Computed values

WC predicts that K2PdF3Cl [Amm2] has an energy of formation of -2.11 eV per atom.

HSE06 gives CoAl2SeO8 [Cmmm] an energy of formation of -1.71 eV per atom.

r2SCAN predicts that Mn2Rh3Sb [P-3m1] has an energy of formation of -0.54 eV per atom.

RPA@r2SCAN predicts that Ti5Ge [P-62m] has an energy of formation of -0.22 eV per atom.

SevenNet-0 (machine-learned potential) gives Sb2O2Te [I4/mmm] an energy of formation of -0.76 eV per atom.

r2SCAN gives Ba2SnZr3O9 [P4/mmm] an energy of formation of -3.27 eV per atom.

r2SCAN+rVV10 gives Ru2As3N [Pm] (remark: doubtful: it includes the strain energy of another functional's geometry) an energy of formation of -0.04 eV per atom.

vdW-DF-cx predicts that KGeO2H [Cmcm] has an energy of formation of -1.11 eV per atom.

r2SCAN predicts that Hf2ZrSiC4 [P3m1] (P3m1 order with 30% unlike pairs) has an energy of formation of -0.34 eV per atom.

PBEsol predicts that Au2Ag4Sn3 [P-1] has an energy of formation of -0.06 eV per atom.

LDA predicts that MgHgPb2P4 [I-4] (remark: doubtful: it includes the strain energy of another functional's geometry) has an energy of formation of 0.05 eV per atom.

MACE-MPA-0 (machine-learned potential) predicts that Fe3In2B2 [Cmmm] has an energy of formation of -0.01 eV per atom.

HSE06 predicts that Ti2Ru3Ni2Al3 [P4mm] (remark: doubtful: it includes the strain energy of another functional's geometry) has an energy of formation of -0.87 eV per atom.

HSE06 gives Sr2In6Pb [P-3m1] (remark: doubtful: it includes the strain energy of another functional's geometry) an energy of formation of -0.33 eV per atom.

rev-vdW-DF2 gives Ge2S2SeTe [Pm] an energy of formation of -0.15 eV per atom.

PET-OMat-S (machine-learned potential) gives Ti5Mg2 [C2/m] an energy of formation of 0.15 eV per atom.